Calculated properties

Cu8Ga2Al (space group C2/m) by r²SCAN → CIELAB lightness 82, redness (a*) 5, b* coordinate in CIELAB colour space 4, chroma (C*_ab) 7
Y8Si3Te3Se (space group R-3m) by r²SCAN+rVV10 → CIELAB lightness 67, redness (a*) 3, b* coordinate in CIELAB colour space 4, chroma (C*_ab) 5
Zr3NiIrAuAl3 (space group P-6) by r²SCAN → CIELAB lightness 80, redness (a*) -4, b* coordinate in CIELAB colour space 7, chroma (C*_ab) 8
CaZnSi (space group P63/mmc) by r²SCAN → CIELAB lightness 80, redness (a*) -4, b* coordinate in CIELAB colour space 12, chroma (C*_ab) 13
CaIrBi2 (space group P4/nmm) by r²SCAN+rVV10 → CIELAB lightness 82, redness (a*) -8, b* coordinate in CIELAB colour space 13, chroma (C*_ab) 16
SrCo2Al9 (space group P6/mmm) by r²SCAN → CIELAB lightness 82, redness (a*) -2, b* coordinate in CIELAB colour space 3, chroma (C*_ab) 4
Zn4Ga9Al11 (space group Cmmm) by r²SCAN → CIELAB lightness 95, redness (a*) -1, b* coordinate in CIELAB colour space -1, chroma (C*_ab) 2
CaAgGa2 (space group Cmcm) by r²SCAN → CIELAB lightness 82, redness (a*) 0.00, b* coordinate in CIELAB colour space 4, chroma (C*_ab) 4
Au8Sn (space group Immm) by r²SCAN → CIELAB lightness 86, redness (a*) 4, b* coordinate in CIELAB colour space 14, chroma (C*_ab) 14
ZrNb3C4 (space group Cmmm) by r²SCAN → CIELAB lightness 66, redness (a*) 6, b* coordinate in CIELAB colour space 3, chroma (C*_ab) 7
SrAg2In5 (space group Immm) by r²SCAN → CIELAB lightness 89, redness (a*) -1, b* coordinate in CIELAB colour space 5, chroma (C*_ab) 5
DyNiGe2 (space group Cmcm) by r²SCAN → CIELAB lightness 74, redness (a*) 2, b* coordinate in CIELAB colour space 0.00, chroma (C*_ab) 2